Computed values

PET-OMAD-S (machine-learned potential) predicts that the Vac$_{\mathrm{Sn}}$[0] defect in ordered Sn$_{0.25}$Si$_{0.25}$Ge$_{0.5}$ in R3m, #160 (28-atom host supercell, chemical potentials taken from the elemental phases) has an energy of formation of 1.7 eV.